Computed values

r2SCAN+U run on NiFeV4O12 (C2, No. 5) finished: bulk/shear modulus ratio = 2.26, P-wave velocity V_P = 5.49 km/s, shear wave velocity = 2.89 km/s, average elastic wave velocity v_m = 3.24 km/s, θ_D = 406 K, minimum lattice thermal conductivity = 1.1 W m⁻¹ K⁻¹